Computed values

r2SCAN meta-GGA gives ZrCo2Sb (space group P63/mmc) a ΔEf of -0.32 eV/atom.
r2SCAN meta-GGA predicts that AlInS3 (space group R3m) (remark: doubtful: it includes the strain energy of another functional's geometry) has a ΔEf of -0.93 eV/atom.
AM05 predicts that tetragonal Ca2Ir4CdSi3 (space group P-4m2) has a ΔEf of -0.66 eV/atom.
MS2 predicts that orthorhombic Ag2HgGeS2Se2 (space group Fmm2) (remark: doubtful: it includes the strain energy of another functional's geometry) has a ΔEf of -0.17 eV/atom.
LAK gives orthorhombic cadmium silicon diarsenide (space group Amm2) (remark: doubtful: it includes the strain energy of another functional's geometry) a ΔEf of -0.03 eV/atom. Experiment gives CdSiAs2 (I-42d) a formation enthalpy of -74.5 kJ/mol.
SCAN+rVV10 gives tetragonal ScPt5As (space group P4/mmm) a ΔEf of -0.90 eV/atom.
optB88-vdW gives orthorhombic SrAg3 (space group Pmmn) (remark: doubtful: it includes the strain energy of another functional's geometry) a ΔEf of -0.24 eV/atom.
r2SCAN+rVV10 predicts that triclinic Sr4Ru2CoNiSi4 (space group P1) has a ΔEf of -0.54 eV/atom.
DFT-LDA gives orthorhombic ScTiNO2 (space group Imma) (remark: doubtful: it includes the strain energy of another functional's geometry) a ΔEf of -2.84 eV/atom.
GGA-PBEsol predicts that monoclinic Ga3AlN3Sb (space group Pm) has a ΔEf of -0.36 eV/atom.
PET-MAD-S 1.6 (machine-learned potential) predicts that orthorhombic BaAu (space group Pnma) has a ΔEf of -0.82 eV/atom.
PBEsol+D3(BJ) gives monoclinic Au2ZnSiS3Se (space group Cm) (remark: doubtful: it includes the strain energy of another functional's geometry) a ΔEf of -0.27 eV/atom.